Simulation summary

We ran r2SCAN on Sr2Ru3O10 in P-1 and found that its distance to the next valence band of its spin is 0.17 eV.
When MnMgTeO$_6$ in P312 is calculated with r²SCAN+U, the distance to the next valence band of its spin is 0.16 eV.